Nd2Hf2O5S2 (#139) by r2SCAN -> number of 5d electrons per neodymium atom in filled states 1.5, occupied Nd 5d band center relative to the valence band maximum -3.19 eV, number of 5d electrons per hafnium atom in filled states 1.7, occupied Hf 5d band center relative to the valence band maximum -4.32 eV, number of 2p electrons per oxygen atom in filled states 4.9, occupied O 2p band center relative to the valence band maximum -3.51 eV
CsWF7 (cesium heptafluorotungstate(VI)) (#205) by r2SCAN -> formation energy per atom -3.02 eV/atom